We ran rev-vdW-DF2 on the reaction Mo(NH2)Br2* → MoBr2* + NH2* on Mo/N-terminated β-Mo2N(001) (remark: this method missed its lab check) and found that its activation barrier from the adsorbed reactant is 0.58 eV.
We ran r2SCAN+rVV10//rev-vdW-DF2 on SiH2SiH2* → 2 SiH2* on the Si-terminated (112) surface of tetragonal MoSi2 (remark: the same calculation in rev-vdW-DF2 missed its lab check) and found that its activation barrier from the adsorbed reactant is 0.97 eV.
We ran RPBE//rev-vdW-DF2 on the reaction CO* → C* + O* on Al/Ni-terminated NiAl(110) precovered with 8.5 CO per nm² (in-plane cell area 0.94 nm²) (remark: the barrier may be too high, as the path starts above the reactants' lowest state; the saddle has no imaginary mode on a rigid slab; the surface itself rearranges; the saddle is mainly another motion than the bond's breaking; the reactant is unbound in this method, so this means little) and found that its activation barrier from the adsorbed reactant is 2.08 eV.
We ran RPBE//rev-vdW-DF2 on the reaction Al(acac)I* → AlI* + acac* on Al/Co-terminated CoAl(110) (acac: acetylacetonate) (remark: a pose with a barely broken bond is lower; the saddle has no imaginary mode on a rigid slab; DFT didn't follow the whole path) and found that its activation barrier from the adsorbed reactant is 1.73 eV.
We ran optB88-vdW//rev-vdW-DF2 on the elementary step *EtCp → *cyclo[C(CH2CH2)CHCHCHCH] + *H over Ru(10-11) (remark: the same calculation in rev-vdW-DF2 missed its lab check) and found that its activation barrier from the adsorbed reactant is 0.55 eV.
When the reaction cyclo[CH2CH2CHCHCH2CHCHCH]* → cyclo[CH2CHCHCHCH2CHCHCH]* + H* on Rh(111) is calculated with optB88-vdW//rev-vdW-DF2 (remark: the same calculation in rev-vdW-DF2 missed its lab check), the activation barrier from the adsorbed reactant is 0.50 eV.
When bond scission in SiH2Cl2* yielding SiH2Cl* + Cl* on Si-terminated HfSi(210) (axes chosen so that b < c < a) is calculated with r2SCAN+rVV10//rev-vdW-DF2 (remark: the same calculation in rev-vdW-DF2 missed its lab check; it probably has a faster way to split), the activation barrier from the adsorbed reactant is 0.16 eV and the energy of the transition state relative to the gas-phase reactant is -1.60 eV.
When the reaction Si(CH3)2(N(C(CH3)(NCH3))(CH3))* → Si(CH3)(N(C(CH3)(NCH3))(CH3))* + CH3* on Ir(111) is calculated with rev-vdW-DF2 (remark: this method missed its lab check; only an estimate, as no saddle converged), the activation barrier from the adsorbed reactant is 0.44 eV.
When Al(CH3CH(CH2)CH3)(acac)* dissociation into Al(acac)* and CH3CH(CH2)CH3* on Al/Rh-terminated RhAl(110) (acac: acetylacetonate) is calculated with RPBE//rev-vdW-DF2, the activation barrier from the adsorbed reactant is 0.22 eV.
We ran optB88-vdW//rev-vdW-DF2 on the reaction HCOOH* → HCO* + OH* on Mo(110) (remark: the same calculation in rev-vdW-DF2 missed its lab check) and found that its activation barrier from the adsorbed reactant is 0.22 eV and its energy of the transition state relative to the gas-phase reactant is -1.50 eV.
We ran r2SCAN+rVV10//rev-vdW-DF2 on the reaction Ir(CO)3* → Ir(CO)2* + CO* on Si-terminated IrSi(011) (axes b < a < c) (remark: the same calculation in rev-vdW-DF2 missed its lab check) and found that its activation barrier from the adsorbed reactant is 0.66 eV.
When the reaction Al(CH3)2Cl* → Al(CH3)Cl* + CH3* on Ni(111) is calculated with r2SCAN+rVV10//rev-vdW-DF2 (remark: the same calculation in rev-vdW-DF2 missed its lab check; a bond is so stretched that an adsorbate may be little more than its pieces; a pose with a barely broken bond is lower; it probably has a faster way to split; the top lies below the separated reactants or products), the activation barrier from the adsorbed reactant is -0.03 eV.